Computed values

| compound | space group | theory | remark | mixing enthalpy with respect to Pm GaSb3SeTe5 and Pm GaSc3SeTe5 [meV atom⁻¹] |
|---|---|---|---|---|
| Sc2GaSbSeTe5 | Pm | LDA | doubtful: it includes the strain energy of another functional's geometry | 2.514 |